Calculated properties

TiWO5 (No. 12) by DFT-r2SCAN → formation energy per atom -2.68 eV atom⁻¹
TiTa6V12WS38 (No. 143) by DFT-r2SCAN (remark: the magnetic order is undecided) → total magnetic moment per atom 0.32 μB per atom
Mg2TlSn2As5 (C2), (123) surface by DFT-r2SCAN → E_surf 0.61 J/m^2
Na2LaInPb4 (I4/mmm), (001) surface by r2SCAN+rVV10 → vacuum work function 2.17 eV
HgZnBr4 (I-4) by DFT-HSE06 → calculated energy band gap 3.20 eV
MgAl2SiSb4 (No. 82) by r2SCAN+rVV10 → calculated energy band gap 0.69 eV
Na8Ag3Cd (No. 89) by DFT-PBEsol → K0 19 GPa
Ho5Tm3Os2Al2 (No. 216) by DFT-r2SCAN → formation energy per atom -0.37 eV atom⁻¹
La6UO12 (No. 148) by DFT-r2SCAN → weighted surface energy of the Wulff shape 0.84 J/m^2, surface area fraction of the dominant form on the equilibrium crystal shape 50 %, degree of flatness of the equilibrium particle shape 1.23, Wulff shape elongation 1, Wulff shape sphericity Ψ 0.88, formation energy ΔEf for a 5 nm crystallite -3.612 eV atom⁻¹
Zn2BeTe3 (No. 36) by r2SCAN+rVV10 → formation energy per atom -0.50 eV atom⁻¹
MnTi2O5 (No. 63) by DFT-r2SCAN → formation energy per atom -3.00 eV atom⁻¹
CaMgW2O8 (No. 14) by DFT-HSE06 → V/N 15.3 Å3/atom
Sr3Te2Br2 (No. 166), Rb_Sr by the study of a defect (r2SCAN+rVV10, against HSE06's band edges, with one trapped carrier's self-interaction removed) → ΔEf of the defect at midgap under optimal growth conditions for its formation 0.40 eV
PtAg3 (No. 139) by DFT-r2SCAN → calculated density 12.93 g/cc, E_coh per atom 3.58 eV atom⁻¹, DOS at EF 0.26 per eV per atom
CaMg3Ni2H8 (No. 4) by DFT-r2SCAN → V/N 10.2 Å3/atom
Zr3In2N2 (No. 194) by DFT-r2SCAN → total magnetic moment per atom 0.00 μB per atom
K4BeAs2 (R-3m) by r2SCAN+rVV10 → formation energy per atom -0.56 eV atom⁻¹
NaBiSiO5 (P-1), (001) surface, on: anion by DFT-r2SCAN → adsorption energy of atomic hydrogen on a surface anion -2.41 eV
Tl2Cu2SnSe4 (No. 72) by r2SCAN+rVV10 → shear modulus μ 12 GPa, Young's modulus E 33 GPa
Rb2HgCd2Te4 (I222) by r2SCAN+rVV10 → formation energy per atom -0.74 eV atom⁻¹
ScZr5GeN2Te (Pmmn) by PBEsol, with faces that a learned potential relaxed and DFT didn't → formation energy of a 5 nm nanoparticle from MLIP-relaxed slabs (no DFT relaxation) -1.047 eV atom⁻¹
NiCu2In5Sn (P4/mbm) by DFT-r2SCAN (remark: −1.20 eV and −0.96 eV on other faces) → COOH adsorption energy using the regularized-restored SCAN (r²SCAN) functional -0.86 eV
CsBa20O20 (No. 65) by r2SCAN+rVV10 → V/N 23.1 Å3/atom
LiZn5Ti12O30 (No. 38) by DFT-r2SCAN → formation energy per atom -2.88 eV atom⁻¹